First-principles data

Calculations on LaCuP (space group I41md) with PET-MAD-S 1.6 (machine-learned potential) yield an E_f of -1.1 eV atom⁻¹.
As measured, Co2Si (Pnma) has a formation enthalpy of -115 kJ/mol (298 K). With PBEsol, we obtain for Co2Si (space group Fm-3m) an E_f of -0.2 eV atom⁻¹.
With SCAN, we obtain for Al2GeTe (space group I-42d) (remark: doubtful: it includes the strain energy of another functional's geometry) an E_f of -0.2 eV atom⁻¹.
Calculations on CsCuTe (space group P63/mmc) with PBEsol yield an E_f of -0.6 eV atom⁻¹.
Calculations on ordered MoSe1.25S0.25Te0.5 (space group P1) with r2SCAN+D3(BJ) yield an E_f of -0.7 eV atom⁻¹.
Calculations on NaBiTi2O6 (space group C2/m) with MACE-MPA-0 (machine-learned potential) yield an E_f of -2.6 eV atom⁻¹.
Calculations on WAlS4 (space group Cmmm) with optB88-vdW yield an E_f of -0.8 eV atom⁻¹.
With SCAN+rVV10, we obtain for Mg3S2Se (space group Cc) an E_f of -1.6 eV atom⁻¹.
Calculations on ZrPdAuSn (space group F-43m) with PBEsol yield an E_f of -0.6 eV atom⁻¹.
Calculations on PbWF6 (space group P312) with PBEsol yield an E_f of -2.2 eV atom⁻¹.
Calculations on Sr6Sb2AsBr3 (space group C2/m) with r2SCAN yield an E_f of -1.8 eV atom⁻¹.
Calculations on Pt2SnSiS2 (space group P21) with r2SCAN yield an E_f of -0.7 eV atom⁻¹.
With r2SCAN, we obtain for Al3InNP2As (space group Pm) an E_f of -0.6 eV atom⁻¹.
With r2SCAN+SOC, we obtain for TaMo3CN (space group Imm2) an E_f of -0.4 eV atom⁻¹.
With HSE06, we obtain for CdIn4P4Se (space group R3m) an E_f of -0.4 eV atom⁻¹.
With r2SCAN, we obtain for Ta2MoCN2 (space group Ama2) an E_f of -0.8 eV atom⁻¹.
Calculations on PtSSe (space group C2/m) with optPBE-vdW yield an E_f of -0.4 eV atom⁻¹.
With PBEsol, we obtain for MgPbSe2 (space group Pmn21) an E_f of -0.8 eV atom⁻¹.
With PET-OMat-S (machine-learned potential), we obtain for Ga2AlNSb2 (space group P3m1) an E_f of 0.2 eV atom⁻¹.
With MACE-MPA-0 (machine-learned potential), we obtain for CdMg2Zn2STe4 (space group Cm) an E_f of -0.7 eV atom⁻¹.
Calculations on Ru3CdAl4 (space group Pmmm) with r2SCAN yield an E_f of -0.5 eV atom⁻¹.
Calculations on Ga4CO4 (space group I-4) with SevenNet-l3i5 (machine-learned potential) yield an E_f of -1.3 eV atom⁻¹.
With r2SCAN+SOC, we obtain for TiPd2Sb (space group P4/mmm) an E_f of -0.5 eV atom⁻¹.
Calculations on Ba2Zn3 (space group P-3m1) with PBEsol yield an E_f of -0.2 eV atom⁻¹.